InGeCrF6 (space group P3), +1.5% uniaxial strain along [11-20] by TPSSh => total magnetic moment per atom 0.33 μB per atom
Fe3Co4Ge (space group P4/mmm) by r2SCAN+rVV10 => total magnetic moment per atom 1.97 μB per atom
VCuNi (space group P-6m2), on the lattice of VPtNi by DFT-PBEsol (remark: doubtful) => total magnetic moment per atom 0.00 μB per atom
PdCo8 (space group I4/mmm), +3% biaxial strain in the (001) plane by PBEsol+SOC => total magnetic moment per atom 1.53 μB per atom
WMoCo2 (space group Cmmm), on the lattice of TaMoCo2 by LAK => total magnetic moment per atom 0.93 μB per atom
VRuIrGa (space group F-43m), at 3 GPa by v2-sregTM => total magnetic moment per atom 0.25 μB per atom
Mn3PtN antiperovskite by DFT-PBEsol (remark: not the ground state) => total magnetic moment per atom 1.47 μB per atom
FePt4Ni4 (space group I4/mmm) by DFT-r2SCAN => total magnetic moment per atom 0.89 μB per atom
AgCr4NiSe8 (space group F-43m) by DFT-HSE06 (remark: doubtful) => total magnetic moment per atom 0.66 μB per atom
MnNi3Ga2 (space group P-3m1) by LDA (VWN) => total magnetic moment per atom 0.64 μB per atom
ZnCoP2O7 (space group P1) by DFT-HSE06 => total magnetic moment per atom 0.27 μB per atom
FeCo4 (space group R-3m) by DFT-r2SCAN => total magnetic moment per atom 2.00 μB per atom; vs experimental value: Fe0.2Co0.8 (alloy): saturation moment per atom = 1.95 μB
CoPdCu2N (space group P4/mmm), -4.5% biaxial strain in the (001) plane by HSEsol => total magnetic moment per atom 0.39 μB per atom
LiNi (space group R-3m), on the lattice of MgNi by DFT-r2SCAN => total magnetic moment per atom 0.26 μB per atom
nickel stannate (space group R-3), -1.5% uniaxial strain along [11-20] by r2SCAN+rVV10 => total magnetic moment per atom 0.40 μB per atom
In2MnSnS4 (space group I-42m) by r2SCAN+rVV10 => total magnetic moment per atom 0.00 μB per atom
Ti5Co (space group P4/mmm) by DFT-PBEsol => total magnetic moment per atom 0.02 μB per atom
MgVO3 (space group Cmcm), +0.8% biaxial strain in the (100) plane by mTASK => total magnetic moment per atom 0.20 μB per atom
PrPt5 (space group P6/mmm) by PBEsol+SOC => total magnetic moment per atom 0.30 μB per atom
V2Ru2PtAu3 (space group Fmmm) by DFT-r2SCAN (remark: doubtful) => total magnetic moment per atom 0.17 μB per atom
MgV2Br6 (space group C2/m), on the lattice of MgV2Cl6 by DFT-r2SCAN => total magnetic moment per atom 0.67 μB per atom
CoNi3Mn2 (space group P2/m), on the lattice of CoNi3Al2 by HISS (remark: doubtful: it relaxed to a cell whose proportions differ from the given one's by over 8%) => total magnetic moment per atom 2.17 μB per atom
Ir2NiAu2 (space group R-3m) by DFT-PBEsol => total magnetic moment per atom 0.02 μB per atom
Ca2Co2O5 (space group Ima2) by DFT-r2SCAN (remark: not the ground state) => total magnetic moment per atom 0.67 μB per atom
VRhCo4 (space group F-43m) by PBEsol+SOC (remark: doubtful) => total magnetic moment per atom 0.93 μB per atom
FeRh4Ge3 (space group P4/mmm), on the lattice of FeCo4Ge3 by rev-vdW-DF2 => total magnetic moment per atom 0.41 μB per atom
VInAsF6 (space group P3), on the lattice of VInSbF6 by DFT-PBEsol => total magnetic moment per atom 0.33 μB per atom
cobalt metasilicate (space group Pmma) by PBEsol+SOC => total magnetic moment per atom 0.60 μB per atom
FeMo2Mn (space group F-43m) by DFT-HSE06 => total magnetic moment per atom 1.76 μB per atom
Co2Al2PbSi (space group Imma) by DFT-PBEsol => total magnetic moment per atom 0.16 μB per atom
Pt4Ni (space group I4/m) by DFT-PBEsol => total magnetic moment per atom 0.21 μB per atom
AgNi2Ga (space group P4/mmm), on the lattice of PdNi2Ga by DFT-HSE06 (remark: doubtful: it relaxed to a cell whose proportions differ from the given one's by over 8%) => total magnetic moment per atom 0.12 μB per atom